I1 K1 O6 Pb1 (No. 149) | DFT-HSE06 | calculated least direct gap 3.16 eV